{"formula": "rutile TiO2", "sg": "P42/mnm", "case": "Ag on Ti's site, charge 0, spin 1/2, about D2h symmetry, nucleus: Ti with 6 O at 1.92 to 2.02 Å, 2.97 Å from the atom with the most spin, mean of 2 alike", "xc": "HSE06", "remark": "not checked against measurements; this charge is never the stable one", "quadrupole coupling constant eQV_zz/h for titanium-47 [MHz]": -23.7, "asymmetry parameter η": 0.80}